Simulation summary

YScPdZn (Amm2, No. 38) by PET-OMat-S (machine-learned potential) → shear modulus (Hill average) 21.95 GPa, Young's modulus (Hill average) 60.02 GPa, Poisson's ratio (Hill average) 0.367, longitudinal speed of sound in a polycrystal 4.175 km/s, transverse speed of sound in a polycrystal 1.914 km/s, elastic Debye temperature 232.1 K
PdInBi (P6₃mc, No. 186) by PET-OMat-S (machine-learned potential) → shear modulus (Hill average) 16.59 GPa, Young's modulus (Hill average) 45.32 GPa, elastic constant C11 78.99 GPa, elastic constant C12 49.73 GPa, elastic constant C13 43.03 GPa, elastic constant C33 77.58 GPa
RuRhPtAl₃ (Amm2, No. 38) by PET-OMAD-S (machine-learned potential) → shear modulus (Hill average) 99.69 GPa, Young's modulus (Hill average) 255.9 GPa, Poisson's ratio (Hill average) 0.283, longitudinal speed of sound in a polycrystal 5.765 km/s, transverse speed of sound in a polycrystal 3.169 km/s, elastic Debye temperature 443.0 K
La₃HF₂Cl₆ (Cm, No. 8) by rVV10 → shear modulus (Hill average) 17.03 GPa, Young's modulus (Hill average) 43.50 GPa, highest zone-centre vibration of the computed cell 1060 cm⁻¹, energy of mixing from LaHCl2 and LaFCl2 in the R3m structure 0.182 meV/atom, Poisson's ratio (Hill average) 0.278
Ga₅N₂P₂As (Imm2, No. 44) by PBEsol → shear modulus (Hill average) 59.67 GPa, Young's modulus (Hill average) 151.1 GPa, Poisson's ratio (Hill average) 0.266, Vickers hardness (empirical estimate) 9.011 GPa, longitudinal speed of sound in a polycrystal 6.031 km/s
ordered Sr₁.₇₅Ca₀.₂₅N (R3m, No. 160) by PBEsol → shear modulus (Hill average) 11.54 GPa, Young's modulus (Hill average) 30.46 GPa, elastic constant C11 78.01 GPa, elastic constant C12 23.82 GPa, elastic constant C13 4.69 GPa, elastic constant C33 45.80 GPa
Cd₂GeS₄ (I-4, No. 82) by PET-MAD-S 1.6 (machine-learned potential) → shear modulus (Hill average) 17.86 GPa, Young's modulus (Hill average) 46.15 GPa, elastic constant C11 55.34 GPa, elastic constant C12 38.51 GPa, elastic constant C13 26.20 GPa, elastic constant C33 45.90 GPa
Rb₂LuScS₄ (P2/m, No. 10) by MACE-MPA-0 (machine-learned potential) → shear modulus (Hill average) 27.58 GPa, Young's modulus (Hill average) 68.49 GPa, Poisson's ratio (Hill average) 0.242, longitudinal speed of sound in a polycrystal 4.388 km/s, transverse speed of sound in a polycrystal 2.561 km/s, elastic Debye temperature 286.9 K